Within PBE0-D3(BJ)//ωB97X-D3(BJ), the gas-phase dissociative electron attachment e⁻ + SiH(OH) → SiH⁻ + OH (remark: not checked against measurements) is found to have a minimum energy thermochemically required for the reaction at 0 K of 3.61 eV.
Within RPBE//rev-vdW-DF2, dissociation of cyclic CH(SiCl3)CHCHCHCH* into (Cp)* + SiCl3* on Si-terminated Mo3Si(110) (remark: the reactant is unbound in this method, so this means little) is found to have a forward barrier E_a,fwd, referenced to the adsorbed reactant of 0.91 eV.
Within r2SCAN, Mo self-diffusion along the Σ17 (530)[001] symmetric tilt grain boundary in bcc Mo (remark: this method missed its lab check; may depend on the cell's width) is found to have a minimum activation energy over directions, referenced to bulk diffusion of -2.14 eV.
initially bare Si(100), with buckled dimers (p(2×2)), after adsorbing 1.7 Br per nm² (1.18 nm² cell) was studied in r2SCAN+rVV10 (remark: this method missed its lab check on level shifts), where its vacuum level shift relative to the unmodified surface, referenced to the electrostatic potential deep in the slab equals 0.20 eV.
Within HSE06, H_O (one H on an O site) in amorphous In-Ga-Zn oxide with In:Ga:Zn = 4:2:3 (mean over 3 sites with 1 In + 1 Ga + 2 Zn around the site, Fermi level at the conduction band minimum, against ½O2 and ½H2) (remark: a learned potential made the glass; not checked against measurements; some of its traps are shallow in r2SCAN, and may ionise in a larger cell) is found to have an energy of formation for charge state -1 of 4.89 eV.
K2Ni12As7 (P-6) (r2SCAN structure) was studied in r2SCAN with spin–orbit coupling, where its (ρ₀λ)_a, constant mean free path equals 42.1 ×10⁻¹⁶ Ω m², its c-axis ρ₀λ figure of merit in the constant-mean-free-path approximation equals 10.5 ×10⁻¹⁶ Ω m² and its ρ×λ figure of merit (constant mean free path, from the isotropic average of the conductivity tensor) equals 21.0 ×10⁻¹⁶ Ω m².
A Zn atom (bonded to 4 O; 3.82 Å from the defect) at an O vacancy holding two H (charge 0; as two H on metals; the missing O was bonded to 2 In and 1 Ga; nearest metals In at 1.8 Å, Ga at 1.8 Å, In at 2.3 Å, Ga at 3.1 Å and Ga at 3.2 Å) in amorphous indium gallium zinc oxide with an atomic ratio of In:Ga:Zn = 1:3:2 was studied in r2SCAN (remark: not checked against measurements; a learned potential made the glass; with the core hole its sign may differ), where its Zn 1s XPS binding energy shift (initial-state approximation) referenced to the mean of all Zn sites in the defect-free film equals -0.24 eV and its initial-state ΔBE(Zn 1s) vs. the same atom without the defect equals -0.03 eV.
Within LAK on r2SCAN geometries, the metal atom (of those within 4 Å) whose 1s level changes most at interstitial H (charge +1) in amorphous indium gallium zinc oxide with an atomic ratio of In:Ga:Zn = 3:1:2 (remark: such values missed their lab check; a learned potential made the glass; some sites include a lasting rearrangement of the glass) is found to have a ⁶⁷Zn nuclear quadrupole coupling constant C_Q (mean absolute value, 6 sites with Zn in that position) of 24.7 MHz, a smallest absolute ⁶⁷Zn quadrupole coupling constant C_Q among 6 sites occupied by Zn of 20.1 MHz, a maximum magnitude of the ⁶⁷Zn quadrupolar coupling constant C_Q over 6 sites where that atom is Zn of 28.1 MHz and a variability (1 SD) in the magnitude of the ⁶⁷Zn QCC (C_Q) across 6 Zn-occupied sites of 3.7 MHz.